{"compound": "O adatom on amorphous SiO2 with 4.1 OH/nm²", "system": "0.69 adsorbates per nm²", "method": "ωB97M-V//r2SCAN+rVV10", "remark": "the same calculation in r2SCAN+rVV10 missed its lab check; distant slab atoms move, so it may depend on the cell's size; one small patch, and a learned potential made the glass; the surface is metastable, as it has a lower form; a bond of the surface opens", "adsorbate binding energy E_b (more negative = stronger binding) [eV]": -1.74, "binding energy relative to ½ O2 (negative = more stable than ½ O2) [eV]": 0.94}
{"compound": "self-trapped holes (a peroxide at charge +2) in amorphous In-Zn oxide (In:Zn = 1:2)", "system": "on atoms within a few Å of an O site at the top of the valence band, originally bonded to Zn at 1.87 Å, Zn at 1.90 Å, Zn at 1.92 Å, Fermi level at the conduction band minimum, against the perfect film", "method": "DFT-HSE06", "remark": "a learned potential made the glass; not checked against measurements, and a related check on crystals missed; one site in one model", "energy required to form the defect in charge state +2 [eV]": 2.46}
{"compound": "MgAl2O4 spinel", "system": "Cu substitutional on Al (Cu_Al), dopant-favourable growth limit, (Δμ_Cu, Δμ_Al) = (-0.47, -6.77) eV with respect to the elements", "method": "r2SCAN with HSE06 band edges", "remark": "not checked against measurements", "E_form at the VBM (q = +2) [eV]": -1.05, "E_form at the VBM (q = +1) [eV]": -0.56, "E_form at the VBM (q = 0) [eV]": 0.63, "E_form at the VBM (q = -1) [eV]": 4.09, "E_form at the VBM (q = -2) [eV]": 9.64, "defect formation enthalpy with the Fermi energy at midgap [eV]": 0.50}
{"compound": "gaseous CH2tBu", "system": "name: neopentyl radical", "method": "ωB97M-V without VV10//ωB97X-D3(BJ)", "remark": "not checked against measurements", "mean static electronic polarisability [Å3]": 9.77}